| compound | case | theory | remark | initial-state In 1s binding-energy shift (relative to its element's mean in the defect-free film) [eV] | initial-state In 1s binding-energy shift (relative to the same atom without the defect) [eV] |
|---|---|---|---|---|---|
| amorphous mixed oxide of indium, gallium and zinc in the atomic proportions 3:2:1 | In atom (bonded to 5 O and 1 H; to 6 O without the defect; 1.92 Å from the defect) at an O vacancy holding two H (charge 0; as two H on metals; the missing O was bonded to 2 In and 2 Ga; nearest metals Ga at 1.6 Å, Ga at 1.9 Å, In at 2.9 Å, In at 3.4 Å and In at 3.5 Å) | r2SCAN | not checked against measurements; a learned potential made the glass; includes a lasting rearrangement of the glass; with the core hole its sign may differ | 0.78 | 0.65 |